First-principles data

Compound  Case  Theory  Remark  Result
reactant complex of the gas-phase oxidative addition Ru(tmm)(CO)2 + PH3 → RuH(PH2)(tmm)(CO)2  singlet; tmm: trimethylenemethane  ωB97X-D3(BJ)  -  molar entropy at 298 K and 1 bar referenced to the isolated reactants -157.1 J/(mol K); Hirshfeld fragment charge (first reactant) -0.14 e
short-circuited Hf/wz-Ga0.67Sc0.33N/Hf heterostructure with all layers (0001)-oriented  8 cation planes thick, ordered alloy with zigzag chains of the rarer cation, hcp Hf strained to fit the film, single domain, at the interface that the polarization points toward  r2SCAN+rVV10  not checked against measurements; an interface reacted; the film reconstructed here  number of contacts from film Sc to electrode Hf, normalized by interface area 17.6 per nm²; shortest Sc(film)–Hf(electrode) distance 3.21 angstrom; mean interfacial bond length between film Sc and electrode Hf 3.53 angstrom